Simulation summary

At the vdW-DF2 level, Sr3NiO (space group Pm-3m) shows a volume of 27 Å³/atom.